Computed values

PBE predicts that a (0001) slab of Fe$_2$PtNi$_9$ (P$\bar{3}$m1, No. 164) (12.4 Å thin film) has a density of states within about 0.2 eV of the Fermi level of 1.150 states/eV per atom, a spin polarisation near the Fermi level of -70.58 % and a largest spin moment on one atom of 3.064 μB.